Within MACE-MPA-0 (machine-learned potential), Ti6CN5 (C2/m) is found to have a formation energy of -1.66 eV/atom.

tetragonal Pb2TiSnO6 (P4/mmm) was studied in r2SCAN+rVV10 (remark: doubtful: it includes the strain energy of another functional's geometry), where its formation energy equals -2.16 eV/atom.

Within MACE-MPA-0 (machine-learned potential), tetragonal Fe5Co3Pt2 (P4/mmm) is found to have a formation energy of -0.10 eV/atom.

Within GGA-PBEsol, orthorhombic RuCo2NiSi8 (Pmmm) is found to have a formation energy of -0.51 eV/atom.

Within PBE+D3(BJ), trigonal MoReS2Se2 (P3m1) is found to have a formation energy of -0.56 eV/atom.

Within GGA-PBE, B1 carborundum (remark: doubtful: it includes the strain energy of another functional's geometry) is found to have a formation energy of 0.42 eV/atom. As measured, SiC (phase not stated) has a formation enthalpy of -66.2 kJ/mol (298 K).

trigonal NbSiC2 (P3m1) was studied in GGA-PBE, where its formation energy equals 0.03 eV/atom.

CaF2-type cobalt disilicide was studied in GGA-PBE (remark: doubtful: it includes the strain energy of another functional's geometry), where its formation energy equals -0.44 eV/atom. Experiment gives it a formation enthalpy of -23.6 kcal/mol (CaF2 type, 298 K).

Within GGA-PBEsol, hexagonal NdAuPb (P63/mmc) is found to have a formation energy of -0.60 eV/atom.

Within PET-MAD-S 1.6+D3(BJ) (machine-learned potential), CdSrF2I2 (R-3m) is found to have a formation energy of -2.51 eV/atom.

Within PBE+D3(BJ), hexagonal SnSeTe (P63mc) is found to have a formation energy of -0.10 eV/atom.

tetragonal ZrSn2HfO8 (I-4) was studied in GGA-PBE, where its formation energy equals -2.49 eV/atom.

Within r2SCAN meta-GGA, trigonal Cu3ZnS4 (P3m1) is found to have a formation energy of -0.43 eV/atom.

Within GGA-PBEsol, monoclinic LuScTi2O7 (C2/c) is found to have a formation energy of -3.34 eV/atom.

orthorhombic Al2GaAs3 (Imm2) was studied in GGA-PBEsol, where its formation energy equals -0.39 eV/atom.

Within r2SCAN meta-GGA, a free-standing 2D crystal of VPt2Se6 (remark: doubtful: it includes the strain energy of another functional's geometry) is found to have a formation energy of -0.51 eV/atom.